Nb2Ru (P-3m1), (11-20) surface, 9.0 Å film | WC (remark: doubtful: it includes the strain energy of another functional's geometry) | surface energy γ 2.61 J m⁻²